Computed values

When substitutional cadmium on the magnesium site in cubic MgO (Fm-3m) (net magnetization 1 μB (q = +1), 0 μB (q = 0)) is calculated with HISS (remark: such values missed their lab check), the photoluminescence linewidth at 0 K for recombination of a conduction-band electron with the defect in charge state +1 is 0.68 eV.

We ran binary-encounter-Bethe (BEB) theory on G0W0 levels//ωB97X-D3(BJ) on gaseous ZrCl2(NH2) (name: amidodichlorozirconium) (remark: not checked against measurements) and found that its k_iz (Maxwellian, T_e = 2 eV) is 6.5e-16 m³/s, its k_iz (Maxwellian, T_e = 3 eV) is 4.3e-15 m³/s, its k_iz (Maxwellian, T_e = 5 eV) is 2.4e-14 m³/s and its k_iz (Maxwellian, T_e = 10 eV) is 1.1e-13 m³/s.

When the zirconium–magnesium complex (Zr_{Al}–Mg_{Al}) in alpha-Al2O3 (R-3c) (charge -1, spin 1/2, about C1 symmetry, nucleus: Mg with 6 O at 1.92 to 2.13 Å, part of the defect, 2.83 Å from the atom with the most spin) is calculated with DFT-HSE06, the ²⁵Mg quadrupolar coupling constant C_Q is -4.48 MHz, the EFG asymmetry (V_xx − V_yy)/V_zz is 0.73 and the Voronoi atomic spin population ρ is 0.004 electrons.

When the gas-phase dissociative electron attachment e⁻ + SbCl3(PMe3) → SbCl2(PMe3) + Cl⁻ is calculated with B2GP-PLYP-D3(BJ)//ωB97X-D3(BJ) (remark: not checked against measurements), the thermodynamic threshold (T = 0 K) is -0.19 eV.

When an O atom (bonded to 3 In; 3.25 Å from the defect) at interstitial H (charge -1; as H on metal; nearest metals Zn at 1.6 Å, Zn at 1.6 Å, In at 2.9 Å, In at 2.9 Å and In at 3.2 Å) in a-In-Zn-O (cation ratio In:Zn = 1:1) is calculated with HSE06 on r2SCAN geometries (remark: such values missed their lab check; a learned potential made the glass; usually not the lowest form at this charge; includes a lasting rearrangement of the glass), the ¹⁷O quadrupole coupling C_Q (eQV_zz/h) is 5.69 MHz.

We ran DFT-PBEsol on Ge diffusion along the coincidence-site-lattice interface between Cu(111) and Ta-terminated WC-structured TaN(0001) (4:3 coincidence cell, rotation angle 30°, TaN strained by -0.6% and -0.6%) (remark: the same calculation in r2SCAN missed its lab check; an idealized interface; may depend on the cell's width) and found that its activation energy in the easiest direction minus the bulk value is -0.83 eV and its difference between grain-boundary and bulk activation energies plus segregation energy (lowest-barrier direction) is -1.21 eV.

We ran DD-PBE0 on HSE06 geometries on substitutional indium in cubic diamond (C) (charge +1, spin 1, about C3v symmetry, nucleus: In with 12 C at 1.88 to 2.59 Å, part of the defect, 1.93 Å from the atom with the most spin) and found that its C_Q(¹¹⁵In) is -733 MHz and its Voronoi atomic spin population ρ is 0.147 electrons.

We ran DFT-HSE06 on a near-interface interstitial H atom in the Al2SiO5-on-GaN(0001) stack (5.0 Å from interface 1 into the amorphous Al2SiO5 layer, Ga-polar GaN(0001) in contact with a-Al2SiO5, +1 charge state bonded to 1 O, -1 charge state bonded to 1 Si) (remark: one site in one model) and found that its net spin moment of the cell at charge +1 is 0.00 Bohr magnetons, its H–O bond length, the shortest bond of the H atom, in charge state +1 is 0.986 Å and its IAO partial charge on H (charge state +1) is 0.37 e.

When the aqueous Si(OSiH3)F2-OSiH3 + H3PO4 reaction (Si–O cleavage, SiO2 cluster model) (explicit solvation by 2 further H2O, 1 mol dm⁻³ etchant, by an associative mechanism) is calculated with ωB97M-V/C-PCM//B3LYP-D4 (remark: this method missed its lab check), the Gibbs free energy of the reactant complex relative to the separated reactants at 25 °C is 33.0 kJ mol⁻¹, the free-energy difference at 25 °C (first intermediate, an adduct, minus separated reactants) is 25.9 kJ mol⁻¹, the second-intermediate free energy referenced to the free reactants (adduct, 25 °C) is 53.2 kJ mol⁻¹, the free energy of the third transition state (Si-O bond breaking) with respect to the isolated reactants at 25 °C is 65.6 kJ mol⁻¹ and the Gibbs free energy change from the separated reactants to the product complex at 25 °C is 33.6 kJ mol⁻¹.

When GaSb (F-43m) with a substitutional sulfur concentration of 1.1×10²¹ cm⁻³ (6.25% of the antimony sublattice) (periodic neutral dopants, pristine r2SCAN+rVV10 cell) is calculated with DFT-r2SCAN (remark: not checked against measurements), the change in Fermi level penetration into the conduction band caused by the spin–orbit interaction (undoped host, rigid-band model, matched electron concentration) is -0.006 eV.

When the product complex of the gas-phase silylation Cu(dmap)2 + SiHCl3 → Cu(SiCl3)(dmap) + Hdmap (doublet; Hdmap: 1-dimethylamino-2-propanol, dmap: 1-dimethylamino-2-propoxide) is calculated with r2SCAN-D4//ωB97X-D3(BJ) (remark: not checked against measurements), the H(298 K) − ΣH(free reactants, 298 K) is -31.1 kJ mol⁻¹.

We ran DFT-r2SCAN on an O atom (bonded to 2 Ga and 1 Zn; to 3 Ga without the defect; 3.64 Å from the defect) at an O vacancy with one H 4.1 Å away (charge -1; as H on metal; the missing O was bonded to 2 Ga and 1 Zn; the metals nearest to the vacant site are Zn at 1.3 Å, Ga at 1.4 Å, Ga at 2.5 Å, Ga at 3.3 Å and Ga at 3.7 Å) in amorphous Ga-Zn oxide (Ga:Zn = 2:1) (remark: such values missed their lab check; a learned potential made the glass; metals trap two of the electrons; includes a lasting rearrangement of the glass) and found that its ¹⁷O quadrupole coupling C_Q (eQV_zz/h) is 4.99 MHz and its electric-field-gradient (EFG) asymmetry η is 0.68.

We ran LAK on r2SCAN geometries on InAlP2 (P-4m2) with Ge on 3.12% of the P sites (6.8×10²⁰ cm⁻³) (ordered alloy, periodic array of neutral dopants, at the undoped r2SCAN lattice, no spin-orbit coupling) (remark: not checked against measurements; other states lie between the host-like edges) and found that its calculated ΔE_g on doping (host-like band edges) is -0.030 eV.

When V solute in orthorhombic RhSi (Pnma) (chemical potentials bounded by the elemental phases or spontaneous vacancy formation, competing compounds not considered) is calculated with RPBE on r2SCAN geometries (remark: not checked against measurements), the equilibrium activation energy for diffusion by the interstitial mechanism, relative to its most stable site (Rh-rich limit) is 3.17 eV and the equilibrium activation energy for diffusion by the interstitial mechanism, relative to its most stable site (Si-rich limit) is 3.79 eV.

When the protonolysis reaction Pt(CH3)2(CO)2(g) + HI(g) → Pt(CH3)I(CO)2(g) + CH4(g) is calculated with CCSD(T)//ωB97X-D3(BJ) (remark: the same calculation in ωB97M-V missed its lab check on activation energies; its basis overbinds saddles with such heavy atoms, so the barrier is probably too low), the enthalpy of the singlet transition state relative to the separated reactants at 298 K is 56.8 kJ mol⁻¹.

We ran DD-r2SCAN on Ge on La's site next to N on O's site in hexagonal La2O3 (P-3m1) (in its lowest form at each charge) (remark: not checked against measurements) and found that its transition level ε(3+/2+) measured from the VBM is 2.20 eV, its pressure coefficient of ε(+3/+2) − E_V is -36 meV/GPa and its pressure coefficient of the (+3/+2) transition level relative to the conduction band, as depth below the CBM is 39 meV/GPa.

We ran r2SCAN + one-dimensional multiphonon theory with HSE06 coupling on the hydrogen–barium complex (H_{i}–Ba_{Hf}) in monoclinic HfO2 (P21/c) (net magnetization 1 μB (q = -2), 0 μB (q = -3)) (remark: one charge is never the lowest (negative U); the host also self-traps holes; from an extrapolated curve; other routes probably dominate; near or past the s-wave limit, so it only shows fast capture; such values missed their lab check badly, and real capture can be far faster) and found that its hole-capture cross section of the -3 charge state at room temperature, direct multiphonon process is 6.3e-14 cm².

When an F atom (bonded to Pt of the surface; F-surface Pt 1.95 Å) of reacted ClF3 (split into ClF (on Pt) and 2 × F (on Pt)) on bare Pt(111) (coverage 0.94 per nm²) is calculated with r2SCAN ΔSCF on r2SCAN+rVV10 geometries (remark: its lab check passed, but had no case like this; other products may be lower), the BE(F 1s) relative to the Fermi edge with single-line experimental calibration is 681.36 eV.

We ran ωB97X-D3(BJ) on the gas-phase oxidative addition Rh(acac) + HBr → RhH(acac)Br (acac: acetylacetonate) (remark: a ground state's spin is unsure) and found that its 298 K reaction entropy at 1 bar is -155.9 J/(mol K) and its reaction zero-point energy change ΔE_ZPE is 11.1 kJ mol⁻¹.

We ran r2SCAN+rVV10 on a single Pd atom adsorbed on clean InAs(110) and found that its shortest distance to an As atom at the transition state of the lowest-barrier hop is 2.52 Å, its height above the topmost atom of the clean surface at the saddle point of the lowest-barrier hop is -0.38 Å, its q_Bader at the saddle point of the easiest hop is -0.24 e and its Hirshfeld spin moment (absolute value) of the diffusing adatom at the top of the lowest hopping barrier is 0.00 Bohr magnetons.

We ran transition-state theory on HSE06-D3(BJ)//r2SCAN+rVV10 on the reaction O-W(NtBu)2(NMe2)* + NH3 → O-W(NtBu)2(NH2)* + HNMe2 (co-reactant's ligand exchange; following O-H* + W(NtBu)2(NMe2)2 → O-W(NtBu)2(NMe2)* + HNMe2; the grafted W is bonded to one O of the surface) on α-cristobalite SiO2(101) surface with 4.9 single silanol groups/nm² (slab area 1.63 nm² per cell) (remark: r2SCAN+rVV10 missed its lab check on barriers; a higher saddle may lie on the way; the products lie above the transition state) and found that its log_10 r for barrier crossing from the gas phase (r in s⁻¹ per unoccupied site, p = 1 Torr, T = 100 °C) is -3.3, its log_10 r for barrier crossing from the gas phase (r in s⁻¹ per unoccupied site, p = 1 Torr, T = 200 °C) is -2.4, its log_10 r for barrier crossing from the gas phase (r in s⁻¹ per unoccupied site, p = 1 Torr, T = 300 °C) is -1.8, its log_10 r for barrier crossing from the gas phase (r in s⁻¹ per unoccupied site, p = 1 Torr, T = 400 °C) is -1.4, its log10(k/s⁻¹) from the adsorbed state at 100 °C is -1.5 and its log10(k/s⁻¹) from the adsorbed state at 200 °C is 1.1.

When substitutional lead on the zirconium site in monoclinic ZrO2 (P21/c) (charge +1, spin 1/2, about C1 symmetry, nucleus: O with 3 Zr at 2.12 to 2.17 Å and 1 O at 2.31 Å, 2.31 Å from the atom with the most spin) is calculated with r2SCAN on HSE06 geometries, the ¹⁷O quadrupole coupling constant is -6.16 MHz and the Voronoi atomic spin population ρ is 0.382 electrons.

When an O atom (bonded to 4 Zn at 1.88 to 2.08 Å) (the higher in coupling of 2 such) in a-Ga-Zn-O (cation ratio Ga:Zn = 1:5) (defect-free, melt-quenched sample 4) is calculated with DFT-r2SCAN (remark: such values missed their lab check; a learned potential made the glass), the ¹⁷O quadrupole coupling C_Q (eQV_zz/h) is 3.99 MHz and the electric-field-gradient (EFG) asymmetry η is 0.32.

We ran DFT-HSE06 on a C vacancy near the interface of SiO2 on the (1-100) face of 4H-SiC (in 4H-SiC, d = 3.7 Å from interface 1, site CN = 4 (Si)) (remark: one site in one model; this method missed its lab check) and found that its E_vert(+1 → 0) − E_V in 4H-SiC is 2.46 eV, its relaxation energy after the vertical transition from charge +1 to 0 is 0.85 eV, its E_vert(0 → +1) − E_V in 4H-SiC is 0.81 eV, its relaxation energy after the vertical transition from charge 0 to +1 is 0.80 eV and its ΔQ = (Σ m_i ΔR_i²)^½ between charge states +1 and 0 is 3.5 amu^½ Å.

We ran DD-PBE0 on HSE06 geometries on substitutional yttrium in diamond-cubic Ge (at the measured lattice, charge 0, spin 1/2, about C3v symmetry, nucleus: Ge with 3 Ge at 2.41 to 2.61 Å and 1 Y at 2.69 Å, 3.51 Å from the atom with the most spin, mean of 3 alike) (remark: this charge is never the stable one; probably depends on the cell's size; sensitive to the k-mesh) and found that its Voronoi atomic spin population ρ is 0.051 electrons.

We ran optB86b-vdW on r2SCAN geometries on manganese diffusion via vacancies in hexagonal AlV2C (P63/mmc) (substituting for Al, as a complex with a vacant Al site) (remark: the same calculation in r2SCAN missed its lab check; diffusion in real samples may be far faster) and found that its E_a for diffusion, equilibrium c_v, vs. bulk Al is 3.83 eV.

We ran harmonic transition-state theory on RPBE//rev-vdW-DF2 on the splitting of surface-bound SiH4 into surface-bound SiH3 and H on the Co/Si-terminated (100) face of CoSi already carrying 4.3 PF3 adsorbates per square nanometer (cell cross-section 1.17 nm^2) and found that its log10(k_f/s⁻¹) at 200 °C is 11.2, its log10(k_f/s⁻¹) at 300 °C is 11.5, its log10(k_f/s⁻¹) at 400 °C is 11.7, its log10 of the site-normalized backward rate constant in s⁻¹ at unit coverages, 300 °C is 12.7 and its log10 of the probability of reaction per impinging gas molecule at 300 °C, provided the layer does not block it is -2.6.

We ran PBE0-D4//rev-vdW-DF2 on solid In2(C2H6NO)2(Et)4 (C2H6NO has SMILES NCC[O-]) (molecular crystal, sp. gr. P21/c, Z(primitive) = 2, assumed isotypic with the Al analogue) (remark: the same calculation in rev-vdW-DF2 missed its lab check on differences between like compounds; melting and decomposition are ignored; this method overstates metal-organics' vapor pressures, on average over tenfold) and found that its log10(p_vap/Pa) at 25 °C is -2.1, its log10(p_vap/Pa) at 75 °C is 0.8, its log10(p_vap/Pa) at 125 °C is 2.9, its log10(p_vap/Pa) at 175 °C is 4.5 and its sublimation temperature at 1 Torr vapor pressure is 379 K.

We ran r2SCAN on r2SCAN+rVV10 geometries on a C atom (bonded to 3 H and C) of intact adsorbed RuCpEt(CO)2 on bare TiN(100) surface (coverage = 0.86/nm2) (remark: the hole is probably overscreened in this small cell) and found that its Bader charge on C in the core-hole state, including the charge of the hole is -1.10 e and its adsorbate Bader electron gain in the core-hole state (overstates charge transfer) is 0.55.

We ran DFT (LDA) on vacancy-compensated Sr-doped Hf0.5Zr0.5O2 (monoclinic, P21/c) with 3.12% Sr on cation sites and 1.56% vacancies on O sites (ε_xx = ε_yy = +3% referred to the polar phase's (001) plane, this phase's own lowest-energy orientation, one SQS realization, Zr16Hf15SrO63) (remark: not checked against measurements) and found that its energy relative to the polar orthorhombic Pca2_1 film is -96.2 meV per formula unit.

When an O atom (bonded to 1 In and 3 Zn; to 1 In and 2 Zn without the defect; 2.98 Å from the defect) at an O vacancy (charge 0; the missing O was bonded to 2 In and 2 Zn; nearest metals In at 1.7 Å, Zn at 1.9 Å, Zn at 2.1 Å, In at 2.9 Å and Zn at 3.2 Å) in a-In-Zn-O (cation ratio In:Zn = 1:5) is calculated with DFT-r2SCAN (remark: not checked against measurements; a learned potential made the glass; it may ionize in a larger cell; with the core hole its sign may differ), the initial-state O 1s binding energy relative to the average for oxygen in the defect-free film is -0.02 eV and the O 1s binding energy shift in the initial-state approximation, relative to the same atom without the defect is 0.40 eV.

We ran RPBE on the TaN(111) barrier junction (7 atomic planes, rock salt, Ta-terminated) between C40 TaSi2(0001) contacts (layers named in order from the bottom, domain matching 3:7:3 in surface cells, strain within 0.4%, close-packed rows offset in azimuth by 17° then 17° relative to the preceding layer) (remark: the same calculation in r2SCAN missed its lab check; an idealized interface) and found that its adhesion work of the lower TaSi2–TaN interface is 4.17 J m⁻².